Simulation summary

[HISS + one-dimensional multiphonon theory with HSE06 coupling] cubic BN (boron nitride) (F4̄3m, #216), C on the B site (C_B), net spin 0 μB at charge +1 and 1 μB at charge 0 (remark: one charge is never the lowest (negative U); from an extrapolated curve; other routes probably dominate; such values missed their lab check badly, and real capture can be far faster): direct multiphonon capture cross-section at 300 K (electron capture at charge +1) = 7.4e-17 cm²